DFT results

formula & symmetry & case & functional & result \\
\hline
Al$_{2}$Te$_{5}$ & Cmc2$_{1}$ & +1% biaxial strain in the (001) plane & PET-OMAD-S+D3(BJ) (machine-learned potential) & energy difference ΔE with respect to the unstrained lattice 1.107 meV per atom; average in-plane normal stress (+ tensile, − compressive) 0.571 GPa \\
chalcopyrite CuInSe$_{2}$ & I$\bar{4}$2d & +2.4% biaxial strain in the (110) plane, other dimensions held & PBEsol & energy difference ΔE with respect to the unstrained lattice 11.82 meV per atom; average in-plane normal stress (+ tensile, − compressive) 3.114 GPa \\
ordered Ge$_{0.125}$Si$_{0.875}$ & I$\bar{4}$2m & +3% biaxial strain in the (001) plane, other dimensions held & PBEsol & energy difference ΔE with respect to the unstrained lattice 22.63 meV per atom; average in-plane normal stress (+ tensile, − compressive) 5.585 GPa \\
orthorhombic MgSiN$_{2}$ & - & +0.8% biaxial strain in the (001) plane & r2SCAN+D4 & energy difference ΔE with respect to the unstrained lattice 1.658 meV per atom; average in-plane normal stress (+ tensile, − compressive) 3.360 GPa \\
HgTe & P3$_{2}$21 & +3.6% shear strain between [11-20] and [0001] & r2SCAN & energy difference ΔE with respect to the unstrained lattice 1.991 meV per atom; shear stress τ 0.532 GPa \\
ZnAl$_{2}$SeTe$_{3}$ & P1 & -0.75% uniaxial strain along [001] & r2SCAN & energy difference ΔE with respect to the unstrained lattice 0.307 meV per atom; σ$_{uniaxial}$ (tensile > 0) -0.448 GPa \\
KTaO$_{3}$ & Pm$\bar{3}$m & +3.6% shear strain between [001] and [110] & BLYP & energy difference ΔE with respect to the unstrained lattice 5.295 meV per atom; shear stress τ 3.539 GPa \\
Zn₂Y₂Cu₂As₃P & Cm, no. 8 & +2% biaxial strain in the (001) plane & GAM & energy difference ΔE with respect to the unstrained lattice 4.430 meV per atom; average in-plane normal stress (+ tensile, − compressive) 1.936 GPa \\